Computed values

tetragonal As1 Sc4 Te3 (I4/mmm), P incorporated on the Te sublattice (P_Te) (site 1 of 2), 1-in-12 replacement by DFT-LDA (remark: doubtful: it includes the strain energy of another functional's geometry) => substitution energy -0.69 eV
orthorhombic C4 Nb1 Sc1 Zr2 (Imma) by GGA-PBEsol => E_form -0.78 eV/atom
AgCu4Sn (F-43m), Sb substituting for Sn, 1 in 4 by PET-OMAD-S (machine-learned potential) => substitution energy 0.25 eV
trigonal Ir1 Ni2 Sb6(11-20) surface (P-31m), film thickness 9.9 Å by HSE06 hybrid DFT => work function φ 4.72 eV
monoclinic Ni1 Si4 Ti1 (C2/m), neutral Ti on the Ni site (Ti_Ni), supercell of 36 atoms by SG4 => average DOS within approximately ±0.4 eV of the Fermi level 0.373 states/eV per atom
tetragonal ordered MgZr0.5Ti0.5Ni2Bi2 (I-4) by PET-OMat-S (machine-learned potential) => bulk modulus 91 GPa
TiSnSe4 (C2/m), sheet, 1 layer by HSE06+D3(BJ) (remark: doubtful: it includes the strain energy of another functional's geometry) => E_form -0.60 eV/atom
orthorhombic Cd1 K2 Sn1 (Cmcm) by r2SCAN meta-GGA => unit-cell parameter a 10.93 Å, b 8.589 Å, unit cell dimension c 6.447 Å
monoclinic Be1 Hg9 Mg2 S6 Te6 (Cm) by PET-OMat-S (machine-learned potential) => transverse elastic wave velocity in the polycrystal 1.470 km s⁻¹, θD from elastic constants 158.2 K
cubic Ir1 Si1 Ta1 (F-43m), As incorporated on the Si sublattice (As_Si), 1-in-16 replacement by r2SCAN meta-GGA (remark: doubtful: the moment doesn't fit the electron count, so bands are partly filled on this k-mesh) => total spin magnetic moment of the cell 0.778 Bohr magnetons, largest single-site spin moment (m_max) 0.039 Bohr magnetons
tetragonal Ga1 P1 Se4 (P-42c), Sb incorporated on the Se sublattice (Sb_Se), 1-in-32 replacement by rVV10 => substitution energy 1.11 eV
hexagonal Ca6 Ni1 Sb2 (P-62m) by GGA-PBEsol => atomic volume 28.6 Å3/atom